Relaxed structures from a DFT study of Al on Cd's site at the Cd core of the Frank partial of interstitial type in CdTe (F-43m)

They can include metastable forms and reference structures, such as a clean host or a free molecule. Learned potentials proposed many of the starting structures, and made any amorphous part.

The defect in the dipole's cell (AlCd311Te312, charge +2, net moment 1 μB), relaxed in r2SCAN:
624
Lattice="24.1519 -24.6526 0.0031 23.9229 24.6526 -0.1369 0 0 18.5481" pbc="T T T"
Cd 41.707 2.251 -0.068
Te 25.303 3.315 -0.054
Te 33.549 3.329 -0.077
Cd 28.017 4.238 -0.064
Cd 35.844 5.08 -0.072
Te 19.86 7.139 -0.055
Te 28.044 7.091 -0.088
Cd 22.582 8.012 -0.071
Te 22.673 10.866 -0.089
Cd 25.366 11.792 -0.104
Cd 17.412 12.191 -0.056
Te 17.385 15.03 -0.066
Te 27.932 -15.605 -0.033
Cd 30.622 -14.747 -0.025
Te 14.685 -12.532 0.001
Te 30.641 -11.927 -0.028
Cd 17.253 -11.26 -0.018
Cd 33.408 -11.321 -0.025
Cd 25.305 -10.849 -0.033
Te 33.377 -8.458 -0.028
Te 17.36 -8.417 -0.014
Cd 12.058 -8.176 0.019
Te 25.344 -8.008 -0.033
Cd 36.145 -7.893 -0.007
Cd 19.935 -7.165 -0.028
Cd 28.044 -7.105 -0.03
Te 12.226 -5.349 0.046
Cd 6.768 -5.105 0.008
Te 19.965 -4.305 -0.026
Te 28.111 -4.252 -0.03
Cd 30.842 -3.416 -0.02
Cd 22.637 -3.306 -0.033
Te 6.706 -2.286 -0.006
Te 30.874 -0.529 0.017
Te 22.619 -0.449 -0.04
Cd 17.05 0.307 -0.031
Cd 25.335 0.463 -0.045
Te 17.011 3.325 0.021
Cd 19.737 4.254 -0.032
Te 11.854 8.568 0.023
Cd 14.692 8.779 -0.027
Te 14.633 11.656 -0.045
Te 36.11 -4.986 0.059
Cd 33.589 0.375 0.064
Cd 11.821 5.808 0.292
Cd 37.7 1.945 0.92
Cd 40.472 -1.341 1.996
Te 8.079 1.555 2
Te 43.062 -2.352 2.136
Cd 13.665 -1.039 2.09
Cd 39.926 5.74 2.116
Cd 24.098 23.218 2.13
Te 40.212 -5.746 2.222
Cd 42.984 -5.172 2.186
Te 16.007 -4.69 2.234
Cd 8.06 -1.243 2.22
Te 40.261 1.411 2.158
Cd 5.379 2.396 2.169
Cd 45.538 2.401 2.15
Te 12.857 4.12 2.233
Cd 32.107 4.309 2.215
Te 37.388 4.426 2.188
Te 23.956 7.079 2.247
Te 32.1 7.195 2.207
Cd 26.658 8.019 2.228
Cd 34.573 8.668 2.18
Te 26.726 10.867 2.212
Te 34.695 11.509 2.188
Cd 21.372 11.867 2.229
Cd 29.39 11.895 2.195
Te 21.407 14.709 2.199
Te 29.456 14.746 2.184
Cd 24.103 15.599 2.196
Cd 32.045 15.955 2.175
Cd 16.074 16.068 2.238
Te 24.104 18.436 2.172
Cd 26.763 19.415 2.172
Te 24.226 -23.263 2.264
Te 21.394 -19.446 2.287
Cd 24.023 -18.414 2.283
Te 16.005 -16.101 2.292
Te 31.924 -15.744 2.28
Te 23.967 -15.592 2.285
Cd 18.602 -14.915 2.288
Cd 26.626 -14.622 2.28
Te 34.688 -12.339 2.314
Te 18.652 -12.085 2.294
Cd 13.295 -11.766 2.332
Te 26.645 -11.792 2.285
Cd 21.262 -10.933 2.285
Cd 29.344 -10.911 2.286
Te 37.428 -9.036 2.284
Te 21.308 -8.087 2.287
Te 29.39 -8.07 2.287
Cd 15.946 -7.547 2.275
Cd 32.139 -7.322 2.285
Cd 23.974 -7.086 2.285
Te 8.225 -5.868 2.299
Te 32.195 -4.437 2.289
Te 24.022 -4.236 2.282
Cd 18.559 -3.401 2.295
Cd 26.722 -3.32 2.283
Te 2.813 -2.402 2.302
Te 18.503 -0.514 2.294
Te 26.725 -0.465 2.285
Cd 29.427 0.447 2.297
Cd 21.203 0.471 2.276
Te 21.159 3.333 2.284
Te 29.424 3.307 2.259
Cd 23.892 4.226 2.269
Cd 15.645 4.591 2.264
Te 5.05 5.208 2.261
Cd 7.698 6.099 2.27
Te 15.835 7.515 2.278
Cd 18.588 8.217 2.265
Te 18.643 11.08 2.256
Cd 13.341 12.739 2.274
Te 13.432 -8.93 2.357
Cd 10.803 -4.609 2.359
Cd 34.941 -3.634 2.375
Te 35.124 -0.685 2.43
Cd 10.536 9.485 2.373
Te 10.87 -1.771 2.458
Te 39.044 -1.983 4.392
Te 44.258 1.391 4.441
Cd 41.621 2.327 4.444
Cd 11.777 5.48 4.442
Cd 25.523 -22.242 4.543
Cd 44.371 -1.413 4.453
Cd 33.437 0.418 4.463
Te 4.013 1.438 4.472
Cd 8.977 2.361 4.528
Cd 35.852 4.965 4.512
Te 41.368 5.097 4.457
Te 35.984 7.83 4.478
Cd 30.704 8.121 4.521
Cd 38.499 9.239 4.486
Te 22.678 10.866 4.545
Te 30.759 10.988 4.515
Cd 25.371 11.797 4.531
Cd 33.291 12.332 4.493
Te 25.427 14.642 4.51
Te 17.365 15.011 4.542
Cd 28.092 15.641 4.501
Cd 20.119 15.684 4.524
Te 20.131 18.51 4.49
Te 28.106 18.481 4.48
Cd 22.815 19.412 4.491
Te 22.838 22.244 4.457
Te 25.302 -19.42 4.59
Cd 20.076 -18.52 4.604
Cd 27.941 -18.441 4.584
Te 20.001 -15.715 4.61
Te 27.921 -15.621 4.592
Cd 30.606 -14.762 4.579
Cd 22.635 -14.655 4.604
Te 14.704 -12.573 4.63
Te 30.626 -11.94 4.601
Te 22.631 -11.826 4.607
Cd 33.385 -11.312 4.629
Cd 17.25 -11.248 4.605
Cd 25.301 -10.853 4.603
Te 9.503 -9.486 4.641
Te 33.355 -8.462 4.609
Te 17.341 -8.402 4.592
Te 25.338 -8.012 4.605
Cd 36.134 -7.961 4.603
Cd 19.929 -7.184 4.607
Cd 28.037 -7.116 4.603
Cd 6.8 -5.079 4.595
Te 36.07 -5.06 4.613
Cd 38.878 -4.803 4.562
Te 19.972 -4.323 4.596
Te 28.092 -4.263 4.606
Cd 14.691 -3.943 4.626
Cd 30.825 -3.455 4.595
Cd 22.639 -3.311 4.599
Te 6.823 -2.248 4.558
Cd 4.141 -1.381 4.589
Te 30.8 -0.559 4.631
Te 22.619 -0.454 4.592
Cd 17.098 0.406 4.619
Cd 25.328 0.464 4.605
Te 25.304 3.315 4.591
Te 33.493 3.333 4.561
Te 16.965 3.365 4.582
Cd 28.016 4.244 4.575
Cd 19.718 4.253 4.594
Te 8.971 5.167 4.594
Te 19.86 7.139 4.585
Te 28.036 7.096 4.55
Cd 22.584 8.012 4.566
Te 11.836 8.326 4.626
Cd 14.644 8.74 4.582
Te 14.595 11.612 4.594
Cd 17.373 12.167 4.564
Cd 12.031 -8.124 4.671
Te 12.138 -5.292 4.747
Te 14.582 -1.085 4.678
Cd 36.902 -0.195 4.931
Te 11.719 1.759 4.931
Cd 11.55 -1.1 5.084
Cd 45.552 2.383 6.739
Te 40.237 -5.804 6.837
Cd 43.005 -5.194 6.822
Te 43.125 -2.383 6.781
Cd 40.515 -1.444 6.753
Te 40.46 1.349 6.805
Te 7.681 1.393 6.792
Te 37.373 4.494 6.847
Cd 39.959 5.737 6.806
Te 32.094 7.2 6.843
Cd 34.559 8.679 6.761
Te 34.689 11.517 6.802
Cd 29.388 11.896 6.833
Te 21.411 14.694 6.841
Te 29.446 14.747 6.825
Cd 24.106 15.595 6.827
Cd 32.027 15.968 6.819
Te 24.12 18.432 6.801
Cd 26.78 19.417 6.797
Cd 24.151 23.24 6.752
Te 24.269 -23.242 6.875
Te 21.389 -19.462 6.914
Te 29.204 -19.402 6.914
Cd 24.016 -18.432 6.905
Te 31.903 -15.707 6.911
Te 23.963 -15.609 6.917
Cd 18.594 -14.901 6.924
Cd 26.625 -14.65 6.916
Te 34.687 -12.39 6.925
Te 18.643 -12.07 6.928
Cd 13.298 -11.784 6.938
Te 26.624 -11.82 6.922
Cd 29.323 -10.957 6.923
Cd 21.259 -10.93 6.927
Te 37.421 -9.053 6.918
Te 21.306 -8.083 6.927
Te 29.346 -8.117 6.925
Cd 15.974 -7.611 6.938
Cd 32.089 -7.397 6.935
Cd 23.974 -7.081 6.923
Te 8.161 -5.856 6.947
Te 16.091 -4.76 6.927
Te 32.105 -4.522 6.929
Te 24.019 -4.23 6.924
Cd 18.603 -3.387 6.914
Cd 26.722 -3.316 6.927
Te 2.862 -2.396 6.897
Cd 8.067 -1.422 6.948
Te 18.542 -0.508 6.917
Te 26.734 -0.46 6.931
Cd 21.226 0.477 6.911
Cd 5.081 2.442 6.87
Te 21.151 3.339 6.914
Te 29.42 3.311 6.904
Cd 23.883 4.233 6.905
Cd 32.095 4.317 6.881
Cd 7.713 6.153 6.901
Te 23.957 7.084 6.887
Te 15.81 7.499 6.915
Cd 26.658 8.023 6.87
Cd 18.58 8.219 6.899
Cd 10.535 9.414 6.916
Te 26.724 10.871 6.852
Te 18.629 11.08 6.883
Cd 21.367 11.852 6.864
Cd 13.332 12.727 6.916
Cd 16.076 16.017 6.862
Te 16.004 -16.1 6.953
Te 13.443 -8.951 6.963
Cd 34.888 -3.964 6.969
Te 34.789 -0.983 6.979
Cd 29.441 0.457 6.957
Cd 15.904 4.542 6.973
Cd 10.694 -4.531 7.079
Cd 37.68 1.728 7.098
Te 12.977 4.729 7.096
Te 10.741 -1.762 7.596
Te 12.019 2.144 7.638
Te 14.533 -0.917 8.817
Cd 9.219 2.521 8.799
Cd 36.813 -0.332 9
Te 39.032 -2.097 9.086
Cd 44.444 -1.424 9.074
Te 44.333 1.378 9.08
Te 41.398 5.025 9.116
Te 35.945 7.992 9.121
Cd 38.501 9.302 9.129
Cd 33.301 12.319 9.127
Cd 28.077 15.63 9.144
Te 20.151 18.513 9.138
Te 28.073 18.468 9.13
Cd 22.838 19.41 9.121
Te 22.906 22.239 9.087
Cd 25.462 -22.233 9.229
Te 25.285 -19.412 9.23
Cd 20.082 -18.527 9.233
Cd 27.925 -18.437 9.234
Te 20 -15.721 9.238
Te 27.921 -15.619 9.241
Cd 30.611 -14.769 9.248
Cd 22.634 -14.663 9.234
Te 30.621 -11.95 9.246
Te 22.632 -11.832 9.242
Cd 33.388 -11.364 9.248
Cd 25.3 -10.852 9.24
Te 33.348 -8.504 9.247
Te 25.338 -8.011 9.242
Cd 19.937 -7.165 9.247
Cd 28.037 -7.111 9.244
Cd 38.898 -4.908 9.161
Te 28.104 -4.255 9.246
Cd 14.665 -3.761 9.154
Cd 22.637 -3.307 9.246
Te 22.615 -0.449 9.242
Cd 17.048 0.308 9.245
Cd 33.477 0.501 9.241
Te 3.936 1.423 9.219
Cd 41.686 2.235 9.188
Te 25.299 3.317 9.227
Te 33.565 3.389 9.192
Cd 28.01 4.247 9.222
Cd 19.736 4.255 9.243
Cd 35.89 5.179 9.169
Te 9.052 5.261 9.21
Te 19.859 7.14 9.216
Te 28.038 7.098 9.19
Cd 22.581 8.015 9.204
Cd 30.707 8.126 9.164
Cd 14.69 8.772 9.247
Te 22.67 10.869 9.189
Te 30.762 10.99 9.152
Te 14.63 11.648 9.232
Cd 25.364 11.795 9.17
Cd 17.406 12.19 9.206
Te 25.413 14.638 9.153
Te 17.38 15.029 9.186
Cd 20.137 15.689 9.164
Te 14.689 -12.523 9.275
Cd 17.258 -11.256 9.257
Te 9.51 -9.495 9.264
Te 17.362 -8.415 9.261
Cd 12.057 -8.171 9.287
Cd 36.127 -8.011 9.254
Te 12.224 -5.345 9.317
Cd 6.765 -5.107 9.281
Te 36.081 -5.118 9.283
Te 19.966 -4.305 9.25
Cd 30.84 -3.451 9.256
Te 6.702 -2.288 9.27
Cd 4.041 -1.397 9.259
Te 30.85 -0.549 9.272
Cd 25.328 0.466 9.251
Te 17.01 3.326 9.296
Te 11.851 8.563 9.298
Cd 11.819 5.803 9.566
Cd 37.765 2.02 10.112
Te 8.08 1.553 11.275
Te 43.133 -2.372 11.384
Cd 40.541 -1.401 11.367
Cd 13.664 -1.039 11.364
Te 40.244 1.366 11.446
Cd 5.379 2.392 11.441
Cd 45.557 2.41 11.391
Cd 39.932 5.75 11.402
Cd 24.11 23.216 11.446
Te 24.237 -23.266 11.543
Cd 15.946 -7.542 11.548
Te 40.237 -5.799 11.494
Cd 43.001 -5.189 11.453
Te 16.007 -4.686 11.507
Cd 8.058 -1.245 11.494
Te 35.075 -0.832 11.531
Te 29.438 3.313 11.536
Te 12.856 4.118 11.508
Cd 23.891 4.23 11.55
Cd 32.118 4.312 11.513
Te 37.385 4.45 11.45
Cd 15.644 4.592 11.539
Te 5.048 5.204 11.534
Cd 7.695 6.093 11.544
Te 23.954 7.082 11.524
Te 32.095 7.2 11.484
Cd 26.655 8.024 11.508
Cd 18.587 8.217 11.536
Cd 34.54 8.71 11.46
Te 26.725 10.872 11.488
Te 18.64 11.079 11.522
Te 34.683 11.544 11.463
Cd 21.37 11.866 11.512
Cd 29.391 11.897 11.472
Te 21.406 14.708 11.497
Te 29.456 14.749 11.459
Cd 24.103 15.597 11.474
Cd 16.081 16.021 11.51
Cd 32.046 15.955 11.451
Te 24.105 18.434 11.454
Cd 26.764 19.413 11.452
Te 21.397 -19.442 11.554
Cd 24.026 -18.414 11.553
Te 16.011 -16.095 11.573
Te 31.92 -15.75 11.555
Te 23.965 -15.593 11.556
Cd 18.61 -14.912 11.564
Cd 26.624 -14.626 11.554
Te 34.684 -12.349 11.591
Te 18.656 -12.082 11.57
Cd 13.291 -11.752 11.599
Te 26.638 -11.796 11.56
Cd 21.267 -10.93 11.562
Cd 29.337 -10.921 11.561
Te 37.429 -9.056 11.573
Te 13.429 -8.917 11.628
Te 21.312 -8.084 11.563
Te 29.377 -8.081 11.561
Cd 32.126 -7.352 11.56
Cd 23.979 -7.081 11.563
Te 8.224 -5.868 11.572
Cd 10.802 -4.608 11.632
Te 32.18 -4.467 11.57
Te 24.031 -4.23 11.559
Cd 34.956 -3.82 11.588
Cd 18.56 -3.398 11.57
Cd 26.731 -3.313 11.567
Te 2.824 -2.404 11.596
Te 18.503 -0.512 11.569
Te 26.754 -0.457 11.564
Cd 21.203 0.474 11.558
Cd 29.464 0.456 11.594
Te 21.158 3.336 11.561
Te 15.833 7.515 11.556
Cd 10.533 9.476 11.649
Cd 13.339 12.721 11.557
Te 10.869 -1.77 11.733
Cd 37.076 0.038 13.471
Cd 44.364 -1.396 13.706
Te 44.293 1.402 13.7
Cd 41.653 2.287 13.718
Te 41.377 5.058 13.733
Cd 11.776 5.479 13.717
Te 35.98 7.885 13.738
Cd 25.536 -22.232 13.814
Cd 38.952 -4.857 13.835
Te 6.83 -2.249 13.839
Te 39.183 -2.024 13.83
Te 4.021 1.439 13.75
Cd 8.977 2.361 13.804
Te 33.555 3.348 13.833
Cd 35.889 5.039 13.826
Te 28.037 7.095 13.825
Cd 22.582 8.014 13.844
Cd 30.704 8.12 13.805
Cd 38.501 9.272 13.752
Te 22.678 10.868 13.826
Te 30.759 10.988 13.791
Cd 25.372 11.798 13.808
Cd 17.379 12.149 13.838
Cd 33.287 12.339 13.783
Te 25.43 14.643 13.788
Te 17.374 14.99 13.821
Cd 28.095 15.64 13.779
Cd 20.116 15.708 13.815
Te 20.123 18.542 13.794
Te 28.11 18.481 13.759
Cd 22.822 19.408 13.773
Te 22.819 22.244 13.765
Te 25.306 -19.412 13.864
Cd 20.079 -18.53 13.875
Cd 27.946 -18.435 13.857
Te 20.006 -15.723 13.883
Te 27.926 -15.615 13.866
Cd 30.611 -14.754 13.853
Cd 22.638 -14.655 13.877
Te 14.702 -12.547 13.901
Te 30.635 -11.932 13.875
Te 22.635 -11.825 13.883
Cd 33.394 -11.296 13.901
Cd 17.255 -11.238 13.877
Cd 25.305 -10.847 13.88
Te 9.502 -9.48 13.92
Te 17.344 -8.393 13.865
Te 33.373 -8.446 13.886
Cd 12.031 -8.121 13.946
Te 25.346 -8.005 13.881
Cd 36.152 -7.929 13.883
Cd 19.933 -7.178 13.881
Cd 28.046 -7.103 13.881
Cd 6.805 -5.08 13.872
Te 36.129 -5.026 13.909
Te 19.977 -4.317 13.869
Te 28.117 -4.248 13.883
Cd 14.691 -3.941 13.899
Cd 30.853 -3.43 13.888
Cd 22.645 -3.305 13.874
Cd 4.15 -1.38 13.879
Te 30.912 -0.535 13.882
Te 22.633 -0.448 13.867
Cd 17.097 0.408 13.894
Cd 33.604 0.436 13.93
Cd 25.349 0.464 13.884
Te 25.312 3.316 13.864
Te 16.964 3.367 13.857
Cd 28.024 4.243 13.857
Cd 19.717 4.256 13.87
Te 8.97 5.167 13.869
Te 19.858 7.142 13.859
Te 11.836 8.326 13.903
Cd 14.643 8.741 13.861
Te 14.596 11.614 13.881
Te 12.138 -5.289 14.021
Te 14.582 -1.083 13.952
Te 11.718 1.76 14.208
Cd 11.551 -1.1 14.358
Cd 37.739 1.978 15.174
Te 42.967 -2.281 16.04
Al 40.521 -1.319 15.986
Cd 45.574 2.397 16.009
Cd 24.148 23.255 16.044
Te 24.285 -23.23 16.15
Te 40.237 -5.868 16.127
Cd 42.953 -5.153 16.097
Te 40.454 1.285 16.086
Te 7.682 1.395 16.07
Cd 5.084 2.45 16.148
Te 37.437 4.552 16.142
Cd 39.996 5.812 16.059
Te 32.101 7.187 16.116
Cd 26.66 8.021 16.146
Cd 34.563 8.67 16.055
Te 26.726 10.869 16.126
Te 34.693 11.509 16.084
Cd 21.365 11.86 16.141
Cd 29.39 11.894 16.111
Te 21.412 14.705 16.122
Te 29.45 14.745 16.1
Cd 24.11 15.596 16.105
Cd 16.072 15.951 16.147
Cd 32.031 15.967 16.102
Te 24.125 18.433 16.082
Cd 26.786 19.418 16.074
Te 21.396 -19.453 16.19
Te 29.206 -19.394 16.19
Cd 24.024 -18.422 16.179
Te 16.018 -16.046 16.218
Te 31.906 -15.699 16.186
Te 23.969 -15.601 16.193
Cd 18.621 -14.879 16.198
Cd 26.632 -14.642 16.191
Te 34.685 -12.381 16.201
Te 18.651 -12.053 16.201
Cd 13.296 -11.779 16.216
Te 26.634 -11.811 16.197
Cd 21.269 -10.919 16.202
Cd 29.332 -10.945 16.197
Te 37.408 -9.029 16.212
Te 13.442 -8.947 16.239
Te 21.313 -8.074 16.202
Te 29.36 -8.105 16.2
Cd 15.974 -7.608 16.212
Cd 32.1 -7.37 16.207
Cd 23.982 -7.073 16.198
Te 8.166 -5.857 16.225
Te 16.092 -4.758 16.2
Te 32.136 -4.5 16.211
Te 24.03 -4.222 16.197
Cd 18.604 -3.385 16.187
Cd 26.734 -3.307 16.201
Te 2.853 -2.393 16.178
Cd 8.076 -1.419 16.225
Te 18.544 -0.506 16.189
Te 26.777 -0.452 16.198
Cd 29.508 0.441 16.213
Cd 21.229 0.479 16.181
Te 21.152 3.341 16.186
Te 29.44 3.302 16.171
Cd 23.885 4.232 16.176
Cd 32.121 4.297 16.159
Cd 15.904 4.543 16.248
Cd 7.716 6.16 16.176
Te 23.959 7.083 16.16
Te 15.812 7.501 16.191
Cd 18.582 8.219 16.177
Cd 10.537 9.422 16.191
Te 18.631 11.08 16.166
Cd 13.325 12.745 16.197
Cd 34.914 -3.883 16.261
Te 34.795 -0.93 16.261
Cd 10.698 -4.531 16.356
Te 12.977 4.73 16.371
Te 10.749 -1.762 16.873
Te 12.02 2.145 16.914
Cd 37.043 0.065 17.697
Te 39.126 -2.018 18.098
Te 14.534 -0.918 18.092
Cd 9.222 2.525 18.074
Te 44.346 1.396 18.347
Te 22.832 22.25 18.339
Cd 38.929 -4.848 18.407
Cd 14.666 -3.763 18.429
Cd 44.368 -1.402 18.392
Te 41.398 5.031 18.367
Te 35.962 7.916 18.385
Cd 30.714 8.119 18.435
Cd 38.487 9.289 18.402
Te 30.765 10.984 18.426
Cd 33.307 12.308 18.412
Te 25.418 14.636 18.427
Cd 28.081 15.628 18.417
Cd 20.13 15.728 18.429
Te 28.078 18.466 18.404
Te 20.131 18.56 18.399
Cd 22.834 19.416 18.395
Cd 25.462 -22.218 18.512
Te 25.29 -19.398 18.507
Cd 20.085 -18.528 18.514
Cd 27.931 -18.424 18.51
Te 20.005 -15.722 18.516
Cd 22.639 -14.661 18.512
Te 22.637 -11.83 18.516
Te 9.514 -9.505 18.544
Cd 4.05 -1.39 18.529
Te 3.935 1.429 18.494
Te 9.054 5.266 18.485
